Simulation summary

At the HSE06 level, the Al1 Pd1 Pt2 Ti3 Zn2(010) surface in Amm2 (12.8 Å film) shows an E_vac − EF of 4.51 eV.
According to PBEsol, a neutral zirconium antisite on the nickel site (Zr_Ni) in Ni2 Sc1 Zr1 in Fm-3m (32-atom cell, from the pure elements) (remark: doubtful) has a defect formation energy of 2.55 eV.
According to r2SCAN, a substitutional gallium impurity at the carbon site (Ga_C) (site 1 of 3) in B4 C1 in Cm (1 in 12) (remark: doubtful) has a substitutional energy of 3.86 eV.
According to PBEsol, a thin film exposing the (010) face of Ir5 Mn1 (about 11 Å thick) has a mean density of states in a window of roughly ±0.2 eV centred on EF of 1.017 states/eV per atom, a spin polarisation in the vicinity of the Fermi level of 14.54 % and a maximum atom-resolved spin moment of 2.140 Bohr magnetons.
At the PET-MAD-S 1.6 (machine-learned potential) level, a neutral vanadium vacancy (Vac_V) (next to 2 Rh and 6 V) in Rh1 V7 in Im-3m (32-atom cell, Rh-rich) shows a defect formation energy of 2.40 eV.
At the r2SCAN level, the Al1 In2 Sb3(010) surface in Imm2 (13.6 Å film) shows an ionization energy of 4.81 eV.
According to HSE06, Cu4 La3 Ru2 in C2/m has a mean density of states in a window of roughly ±0.2 eV centred on EF of 0.441 states/eV per atom.
At the HISS level, a thin film exposing the (11-20) face of B4 Ca1 Nb1 (about 8 Å thick, with Mg for the outermost Ca) shows a calculated electronic band gap of 0.00 eV.